Crystal & Symmetry & Case & Method & Remark & Result \\
\hline
CsCl-type LuHg & No. 221 & - & r2SCAN & - & superconducting energy gap 0.033 meV; London penetration length 43 nm; ξ 3200 nm; γ (with electron-phonon mass enhancement) 3.5 mJ/(K² mol of formula units); density of states at the Fermi level for both spins 0.52 per eV per atom; Drude plasma frequency 5.5 eV \\
La5InSe8 & No. 82 & - & r²SCAN and r²SCAN+rVV10 & signs depend on the cell's orientation & clamped-ion electro-optic coefficient r63 -0.73 pm/V; clamped-ion electro-optic coefficient r41 -0.76 pm/V; clamped-ion electro-optic coefficient r51 -0.29 pm/V; clamped-ion electro-optic coefficient r13 -0.27 pm/V \\
ThTa2O7 & No. 12 & - & r2SCAN & - & first moment of the normalized thorium partial phonon density of states 119 cm^-1; first moment of the normalized tantalum partial phonon density of states 189 cm^-1; first moment of the normalized oxygen partial phonon density of states 448 cm^-1 \\
Cs3FeBr5 & No. 140 & - & r²SCAN+U+rVV10 & - & lattice vibrational free energy at 50 K 13 meV/atom; lattice vibrational free energy at 100 K 1 meV/atom; lattice vibrational free energy at 200 K -36 meV/atom; lattice vibrational free energy at 298 K -86 meV/atom; lattice vibrational free energy at 600 K -282 meV/atom; lattice vibrational free energy at 1000 K -603 meV/atom \\
monoclinic Cu2SiS3 & Cc & - & r²SCAN+SOC & - & intrinsic conductivity per unit relaxation time (σ/τ) along the best-conducting principal axis at T = 900 K 0.00065 ×10¹⁸ per Ω m s; second-largest eigenvalue of the σ/τ tensor at zero doping and 900 K 0.00033 ×10¹⁸ per Ω m s; undoped conductivity-to-relaxation-time ratio in the third most conductive principal direction at 900 K 0.00024 ×10¹⁸ per Ω m s \\
LiBiO2 & No. 72 & - & r²SCAN+rVV10 & - & formation energy relative to the convex hull 0.0 meV/atom; cohesive energy 4.10 eV per atom; density 7.35 g/cc; formation energy per atom including spin-orbit coupling -1.544 eV per atom \\
Pt2Sc2O7 & No. 227 & electrons & r²SCAN+SOC & - & maximum power factor divided by relaxation time at 300 K 8.5 ×10¹⁰ W/(m K² s); maximum power factor divided by relaxation time at 600 K 21 ×10¹⁰ W/(m K² s); maximum power factor divided by relaxation time at 900 K 33 ×10¹⁰ W/(m K² s) \\
Ca2NiN2 & No. 139 & at T = 600 K & r2SCAN & - & lattice thermal conductivity 6.7 W m⁻¹ K⁻¹; lattice thermal conductivity without isotope scattering 6.9 W m⁻¹ K⁻¹; lattice contribution to the thermal conductivity with 100 nm grains 5.3 W m⁻¹ K⁻¹; thermal diffusivity of the lattice 2.6 mm²/s; heat capacity at constant volume (C_v) 2.56 MJ/(m³ K); heat-capacity-weighted mean anharmonic linewidth relative to frequency (%) 2.8 \\